Computed values

SnHgRb<sub>2</sub>Te<sub>4</sub> (I-42m) was studied in r²SCAN+rVV10, where its E<sub>form</sub> equals -0.7 eV/atom.
Within r2SCAN, Al<sub>5</sub>CuPdBa (P4mm) is found to have a calculated E<sub>g</sub> of 0.0 eV.
Within r2SCAN, a (10-11)-oriented surface of UCr<sub>2</sub>O<sub>6</sub> (P-31m) is found to have an E<sub>vac</sub> − E<sub>VBM</sub> of 5.3 eV.
CoTe (P6<sub>3</sub>/mmc) was studied in r²SCAN+rVV10, where its solar absorptivity of a planar surface equals 48 %, its visible light transmission (VLT) at 200 nm film thickness equals 0.00 %, its plasmonic quality factor −ε<sub>1</sub>/ε<sub>2</sub> at 555 nm equals 0.00 and its 555 nm reflectivity equals 49 %.